Computed values

monoclinic Pt4SiSn3 [Pm, #6] / r2SCAN meta-GGA / average distance from the Sn site to its 8 nearest neighbors: 2.880 Å